Computed values

When RbKCuBr4 (P21/m) is calculated with r2SCAN+rVV10, the NN Cu–Br separation is 2.35 angstrom, the NN K–Br separation is 3.23 angstrom and the NN Rb–Br separation is 3.42 angstrom. We ran r2SCAN+rVV10 on YAsTe (Pnma, #62) and found that its As–As nearest-neighbor distance is 2.60 angstrom, its NN Y–As separation is 3.01 angstrom and its NN Y–Te separation is 3.07 angstrom. We ran r²SCAN on Zn2Ga10Sn (Fmmm) and found that its Ga–Ga nearest-neighbor distance is 2.52 angstrom, its Zn–Zn nearest-neighbor distance is 2.52 angstrom and its NN Zn–Sn separation is 3.20 angstrom. When CrPtCuO₆ (C2/c, #15) is calculated with r2SCAN+U, the NN Cr–O separation is 1.88 angstrom, the NN Pt–O separation is 1.95 angstrom and the NN Cu–O separation is 1.99 angstrom. When MnLaRbS₃ (Cmcm, #63) is calculated with r2SCAN+rVV10, the NN Mn–S separation is 2.35 angstrom, the NN La–S separation is 2.88 angstrom and the NN Rb–S separation is 3.40 angstrom. We ran r²SCAN on RaEuZr2O6 (P4/mmm) and found that its NN Zr–O separation is 2.05 angstrom, its NN Eu–O separation is 2.90 angstrom and its NN Ra–O separation is 2.96 angstrom. When NiBa₃Sb₂O₉ (P3̄m1, #164) is calculated with r2SCAN+U, the NN Sb–O separation is 1.95 angstrom, the NN Ni–O separation is 2.11 angstrom and the NN Ba–O separation is 2.86 angstrom. When BiZnSr₂P (P2₁/m, #11) is calculated with r2SCAN+rVV10, the NN Zn–P separation is 2.25 angstrom, the NN Zn–Bi separation is 2.73 angstrom and the NN Sr–P separation is 2.94 angstrom.